DFT results

β-TcCl$_{3}$
functional: TASK
electronic DOS in a window of about ±0.2 eV centered on the Fermi energy: 0.857 states/eV per atom

La$_{3}$Pd$_{2}$CuIn$_{3}$(10$\bar{1}$0) surface [#189], 19.7 Å thick
functional: SG4
electronic DOS in a window of about ±0.2 eV centered on the Fermi energy: 0.750 states/eV per atom